O diffusing outward at the Ta(110) surface, 1.6 O atoms/nm², from the lowest-energy site at a depth of 2.15–4.3 Å to the lowest-energy site within 2.15 Å below the surface by rev-vdW-DF2 -> overall barrier (without zero-point energy) 1.45 eV, zero-point correction to the barrier -0.02 eV, rate prefactor (300 °C) 5.9e+12 s⁻¹